At the r²SCAN with HSE06 band edges level, Co on Ca's site in SrCaNF in R3m (in the growth that favours it most) shows a formation energy with Fermi level at valence band top (charge +1) of 0.11 eV.
According to r²SCAN with HSE06 band edges, O<sub>N</sub> in orthorhombic AlZnON in Pmc2<sub>1</sub> (in equilibrium with the host's decomposition products) has a formation energy with Fermi level at valence band top (charge +1) of -1.60 eV and a formation energy with Fermi level at valence band top (charge 0) of 1.80 eV.
At the r²SCAN with HSE06 band edges level, interstitial V in tetragonal scheelite BiVO4 in I41/a (in the growth that favours it most) (remark: further charges may be stable) shows a formation energy with Fermi level at valence band top (charge +1) of -0.20 eV.
At the r²SCAN+rVV10 with HSE06 band edges level, Ba<sub>Cs</sub> in anti-CdCl2-type cesium oxide in R-3m (under the most favorable growth conditions for the defect) (remark: further charges may be stable) shows a formation energy with Fermi level at valence band top (charge +1) of -1.41 eV, a formation energy with Fermi level at valence band top (charge 0) of 0.68 eV and a formation energy with Fermi level at valence band top (charge -1) of 3.64 eV.
According to r²SCAN with HSE06 band edges, a vanadium-on-U substitution in monoclinic UCaBa<sub>2</sub>O<sub>6</sub> in C2/m (under the most favorable growth conditions for the defect) has a formation energy with Fermi level at valence band top (charge +2) of -0.20 eV, a formation energy with Fermi level at valence band top (charge +1) of 0.68 eV, a formation energy with Fermi level at valence band top (charge 0) of 2.33 eV and a formation energy with Fermi level at valence band top (charge -1) of 3.55 eV.
According to r²SCAN with HSE06 band edges, Mn on Sc's site in CaSc2TiO6 in R3 (site 3a at 0 0 0.22, in the growth that favours it most) (remark: further charges may be stable) has a formation energy with Fermi level at valence band top (charge 0) of 0.40 eV.
According to r²SCAN with HSE06 band edges, Mn<sub>Ga</sub> in cubic AlGa<sub>7</sub>As<sub>8</sub> in F-43m (under growth conditions most conducive to the defect, on the 4a site at (0, 0, 0)) (remark: further charges may be stable) has a formation energy with Fermi level at valence band top (charge 0) of 1.06 eV and a formation energy with Fermi level at valence band top (charge -1) of 1.35 eV.
At the r²SCAN with HSE06 band edges level, Gd<sub>Zn</sub> in orthorhombic SnZnAsP in I2<sub>1</sub>2<sub>1</sub>2<sub>1</sub> (under the most favorable growth conditions for the defect) shows a formation energy with Fermi level at valence band top (charge +1) of 1.52 eV.
At the r²SCAN with HSE06 band edges level, S<sub>O</sub> in rock salt calcium oxide in Fm-3m (under the most favorable growth conditions for the defect) shows a formation energy with Fermi level at valence band top (charge +2) of 1.63 eV and a formation energy with Fermi level at valence band top (charge +1) of 1.40 eV.
According to r²SCAN with HSE06 band edges, Y<sub>V</sub> in scheelite-type yttrium orthovanadate in I4<sub>1</sub>/a (under the most favorable growth conditions for the defect) has a formation energy with Fermi level at valence band top (charge +2) of 1.81 eV, a formation energy with Fermi level at valence band top (charge +1) of 3.19 eV, a formation energy with Fermi level at valence band top (charge 0) of 4.49 eV, a formation energy with Fermi level at valence band top (charge -1) of 5.68 eV and a formation energy with Fermi level at valence band top (charge -2) of 7.38 eV.
At the r²SCAN with HSE06 band edges level, N on W's site in ScWN3 in R3c (in equilibrium with the phases into which the crystal would decompose) shows a formation energy with Fermi level at valence band top (charge +2) of 2.03 eV, a formation energy with Fermi level at valence band top (charge +1) of 3.24 eV and a formation energy with Fermi level at valence band top (charge -3) of 10.46 eV.
According to r²SCAN with HSE06 band edges, Sr<sub>Bi</sub> in Aurivillius-phase strontium bismuth tantalate in Cmc2<sub>1</sub> (under the most favorable growth conditions for the defect) has a formation energy with Fermi level at valence band top (charge +3) of -1.86 eV.
According to r²SCAN+rVV10 with HSE06 band edges, V<sub>In</sub> in cubic In<sub>8</sub>As<sub>7</sub>P in F-43m (16e position (0.13, 0.13, 0.13), grown under conditions most conducive to this defect) has a formation energy with Fermi level at valence band top (charge +3) of 1.99 eV and a formation energy with Fermi level at valence band top (charge +2) of 2.27 eV.
According to r²SCAN with HSE06 band edges, Mn<sub>Zr</sub> in rhombohedral Zr<sub>7</sub>Ba<sub>2</sub>O<sub>16</sub> in R-3 (under growth conditions most conducive to the defect, on the 3a site at (0, 0, 0)) has a formation energy with Fermi level at valence band top (charge +3) of -1.00 eV and a formation energy with Fermi level at valence band top (charge 0) of 1.43 eV.
At the r²SCAN with HSE06 band edges level, Gd<sub>Cd</sub> in cubic BeCd<sub>3</sub>S<sub>4</sub> in P-43m (under the most favorable growth conditions for the defect) shows a formation energy with Fermi level at valence band top (charge +1) of -0.74 eV and a formation energy with Fermi level at valence band top (charge 0) of 1.98 eV.
At the r²SCAN with HSE06 band edges level, Pb<sub>Bi</sub> in rhombohedral LuBiB<sub>2</sub>O<sub>6</sub> in R-3 (under the most favorable growth conditions for the defect) shows a formation energy with Fermi level at valence band top (charge +1) of -0.37 eV.